First-principles data

Task: estimate the r2SCAN meta-GGA result for the (211) face of C15 HfNi2 (space group Fd-3m) (spin-unpolarized).
Answer: surface energy γ 2.34 J/m^2

Q: What does r2SCAN meta-GGA give for the (011) face of TaVW (space group Imma)?
A: The surface energy γ is 3.50 J/m^2.

Task: estimate the HSE06 hybrid DFT result for AsInTe3 (space group P2_1/c).
Answer: calculated bandgap energy 0.65 eV

Q: What does r2SCAN+rVV10 give for BaPaO3 (space group Pm-3m)?
A: The G-modulus is 56 GPa and the elastic modulus (E) is 147 GPa.

Task: estimate the r2SCAN meta-GGA result for the (001) face of Ge8Mn11 (space group Pnma).
Answer: surface energy γ 1.19 J/m^2

Task: estimate the r2SCAN meta-GGA result for Cu2HgS3SeSi (space group Cm).
Answer: calculated bandgap energy 0.59 eV

Q: What does r2SCAN meta-GGA give for NaO4Re (space group I4_1/a)?
A: The cell volume per atom is 13.8 Å3/atom.

Task: estimate the r2SCAN+rVV10 result for K3GdI6 (space group C2).
Answer: calculated density 3.71 g/cm3, decomposition energy (negative if stable) 40 meV atom⁻¹ and cohesive energy 3.21 eV per atom

Task: estimate the r2SCAN meta-GGA result for Ti6GaSi (space group P-6m2).
Answer: calculated density 5.06 g/cm3, decomposition energy (negative if stable) 25 meV atom⁻¹, cohesive energy 4.87 eV per atom and N(EF) 0.57 per eV per atom

Q: What does the study of adsorption in HSE06 (starting from r2SCAN's structures) give for the (0001) face of InNSc2 (space group P6_3/mmc)?
A: The adsorption energy E_ads of CO calculated with the HSE06 hybrid functional is -2.89 eV.

Task: estimate the r2SCAN meta-GGA result for Ga4O8Ti (space group C2/m) (face: (1 1 3)).
Answer: weighted surface energy γ̄ (Wulff shape) 1.17 J/m^2, area fraction of the dominant facet family in the Wulff shape 35 %, flatness of the equilibrium crystal habit 1.401, Wulff shape elongation 1.04, particle sphericity from the Wulff construction 0.89 and nanoparticle formation energy (size 5 nm) -2.257 eV per atom

Q: What does r2SCAN meta-GGA give for boron at an interstitial site (B_i) in IrO12Sc6 (space group R-3)?
A: The relaxation volume of one B interstitial is 11.1 Å3 and the ΔM_tot of the cell on adding one B atom is 1.03 Bohr magnetons.

Q: What does r2SCAN meta-GGA give for O2Zr3 (space group R-3c)?
A: The bulk modulus B0 is 189 GPa.

Q: What does the study of doping limits (r2SCAN, against HSE06's band edges) give for In6O12W (space group R-3)?
A: The upper limit of the Fermi level under n-type doping, measured down from the CBM is 0.02 eV, the Fermi-level limit for hole doping, measured upward from the top of the valence band is 2.08 eV and the lower of the n-type and p-type doping limits is 0.02 eV.

Q: What does a learned potential (on structures that it relaxed and DFT didn't) give for MnAl2O4 spinel (space group Fd-3m) (ion: O, by: vacancy, directions: 1)?
A: The MLIP migration energy for vacancy-mediated O diffusion along the most favorable pathway is 0.82 eV.

Q: What does r2SCAN meta-GGA give for B18Ba2Sr (space group P4/mmm)?
A: The cell volume per atom is 10.9 Å3/atom.

Q: What does the study of a defect in DD-RSH-CAM (with r2SCAN's lattice and size correction) give for interstitial Ag in 6H-SiC (space group P63mc)?
A: The donor level below the CBM (DD-RSH-CAM) is 0.39 eV, the defect acceptor level above the VBM (DD-RSH-CAM) is 2.75 eV and the DD-RSH-CAM energy separation between the deepest defect level and the nearer of the VBM and CBM is 0.39 eV.

Task: estimate the HSE06 with spin-orbit coupling where it matters, averaged at 300 K, over all directions result for AsSbSnZn (space group Cc).
Answer: average effective mass of holes with the HSE06 hybrid functional 0.18 m_e

Q: What does r2SCAN+U give for In11W12BO48 (space group Cmm2)?
A: The cell volume per atom is 12.0 Å3/atom.

Q: What does r2SCAN, against HSE06's band edges give for Rh on Te's site in TeSeO4 (space group Ima2)?
A: The defect donor level below the conduction band edge is 3.89 eV, the EA − EV is 1.31 eV and the deepest defect level measured from the nearest band edge is 1.48 eV.

Task: estimate the r2SCAN+rVV10 result for Al3Hf5 (space group P6_3/mcm) (remark: the magnetic order is undecided).
Answer: net magnetization 0.07 Bohr magnetons per atom

Task: estimate the r2SCAN meta-GGA result for the (231) face of Au4V (space group I4/m).
Answer: WF 4.81 eV

Task: estimate the r2SCAN+U result for F48Mo8WY7 (space group R-3).
Answer: cell volume per atom 16.7 Å3/atom

Q: What does r2SCAN meta-GGA give for the (001) surface of Sc3N2 (space group C2/m)?
A: The WF is 3.22 eV.